{"compound": "CaMgPt₂Al", "system": "film with its surfaces parallel to the (100) planes, about 10 Å thick", "method": "PBEsol", "cell length a [Å]": 4.089, "unit-cell edge length b [Å]": 11.50, "mean distance to the closest neighbouring atom [Å]": 2.617, "distance between the outermost atomic planes [Å]": 8.476}
{"compound": "TaNb2VN4", "space_group": "P3m1", "system": "(11-20) surface, 7.2 Å film", "method": "optPBE-vdW", "mean density of states in a window of roughly ±0.2 eV centred on EF [states/eV per atom]": 0.460, "spin polarisation near the Fermi level [%]": -13.89, "largest local magnetic moment (spin contribution) [μ_B]": 0.732}
{"compound": "CrMo2CN2", "space_group": "P-6m2", "system": "(11-20) surface, 5.6 Å film", "method": "BLYP", "remark": "doubtful: it includes the strain energy of another functional's geometry", "surface energy γ [J/m²]": 2.1}
{"compound": "monoclinic Gd₂SCl₄", "space_group": "C2/c, no. 15", "method": "PBEsol+SOC", "remark": "doubtful", "largest local magnetic moment (spin contribution) [μ_B]": 6.740, "largest single-atom μ_orb (magnitude) [μ_B]": 0.025}
{"compound": "GaAlAs2", "space_group": "P3m1", "system": "neutral Al vacancy (site 3 of 3), 36-atom cell, from the pure elements", "method": "r2SCAN", "defect formation energy [eV]": 4.4}
{"compound": "D8m pentamolybdenum trisilicide", "system": "substitutional Al on the Si site (next to 8 Mo and 2 Si), 1 in 18", "method": "r2SCAN", "energy of substitution [eV]": 0.5}
{"compound": "tetragonal ZrRhCuSi₂", "space_group": "I4̄m2, no. 119", "system": "substitutional Ag on the Cu site, 1 in 5", "method": "SOGGA11", "mean density of states in a window of roughly ±0.4 eV centred on EF [states/eV per atom]": 0.527}
{"compound": "orthorhombic TiW", "space_group": "Pmmn, no. 59", "system": "neutral missing W atom (next to 4 Ti and 4 W), 32-atom cell", "method": "OFR2", "mean density of states in a window of roughly ±0.4 eV centred on EF [states/eV per atom]": 1.175}
{"compound": "tetragonal ordered Hf₀.₇₅Ti₀.₂₅N", "space_group": "P4/mmm, no. 123", "method": "r2SCAN", "mean density of states in a window of roughly ±0.4 eV centred on EF [states/eV per atom]": 0.354}
{"compound": "(010)-oriented orthorhombic BaRu₂Ge₂ surface", "space_group": "Fddd, no. 70", "system": "7.9 Å film", "method": "HSE06", "work function Φ [eV]": 3.8}
{"compound": "(112̄0)-oriented trigonal Cu₃Al surface", "space_group": "P3m1, no. 156", "system": "5.3 Å film", "method": "PBEsol", "work function Φ [eV]": 4.3}
{"compound": "(010)-oriented monoclinic CaP₄ surface", "space_group": "P2₁/c, no. 14", "system": "5.2 Å film", "method": "HISS", "E_vac − E_VBM [eV]": 5.7}
{"compound": "(010)-oriented orthorhombic LiMgInO₃ surface", "space_group": "Imm2, no. 44", "system": "4.3 Å film", "method": "MGGAC", "electron affinity (EA) [eV]": 2.8}
{"compound": "Mg5Rh4Bi", "space_group": "P4/mmm", "system": "Fe substituting for Rh (14-fold site), 1 in 16", "method": "r2SCAN", "energy of substitution [eV]": 1.0}
{"compound": "orthorhombic SrCa₂ZnN", "space_group": "Pmmm, no. 47", "system": "substitutional Ba on the Sr site, 1 in 6", "method": "SOGGA", "remark": "doubtful: it includes the strain energy of another functional's geometry", "energy of substitution [eV]": 0.3}
{"compound": "YGeS", "space_group": "P4/nmm", "method": "LDA", "mean density of states in a window of roughly ±0.2 eV centred on EF [states/eV per atom]": 0.342}